{"compound": "3-atom Ti cluster on clean beta-phase Si3N4(0001)", "system": "putative global minimum, including any reaction with the surface", "method": "DFT-PBEsol", "remark": "the same calculation in r2SCAN+rVV10 missed its lab check; may include a change of the surface itself; it reacts with the surface, and a lower structure may well be missing; the surface is metastable, as it has a lower form", "energy gain per atom on clustering of isolated adatoms (positive if clustering is favourable) [eV]": -0.35, "formation energy per atom with respect to bulk metal [eV]": -1.86, "average binding energy per atom of the supported cluster, free-atom reference (positive = bound) [eV]": 7.68}
{"compound": "a 4-atom Mn cluster on bare InP(110)", "system": "lowest form found, unreacted with the surface", "method": "rev-vdW-DF2", "remark": "the same calculation in r2SCAN+rVV10 missed its lab check; an atom lies within the surface; the intact adatom is only metastable; rests on an intact structure that is metastable against reacting with the surface; its magnetic state differs between methods", "energy gain per atom on clustering of isolated adatoms (positive if clustering is favourable) [eV]": 0.64, "dissociation energy for loss of one atom as an isolated adatom [eV]": 0.87}
{"compound": "cluster of 5 Fe atoms on the bare RuAl(110) surface", "system": "lowest-energy isomer identified, without surface reaction", "method": "RPBE", "remark": "the same calculation in r2SCAN+rVV10 missed its lab check; its magnetic state differs between methods", "energy gain per atom on clustering of isolated adatoms (positive if clustering is favourable) [eV]": 0.20, "dissociation energy for loss of one atom as an isolated adatom [eV]": 0.39, "formation energy per atom with respect to bulk metal [eV]": 0.50, "average binding energy per atom of the supported cluster, free-atom reference (positive = bound) [eV]": 3.77, "dissociation energy into adsorbed 3-atom and 2-atom clusters [eV]": 0.68}
{"compound": "cluster of 5 Mg atoms on Ir(111)", "system": "lowest-energy isomer identified, without surface reaction", "method": "r²SCAN+rVV10", "remark": "this method missed its lab check", "energy gain per atom on clustering of isolated adatoms (positive if clustering is favourable) [eV]": -0.14, "dissociation energy for loss of one atom as an isolated adatom [eV]": -0.17, "formation energy per atom with respect to bulk metal [eV]": -1.04, "average binding energy per atom of the supported cluster, free-atom reference (positive = bound) [eV]": 2.85, "dissociation energy into adsorbed 3-atom and 2-atom clusters [eV]": -0.26}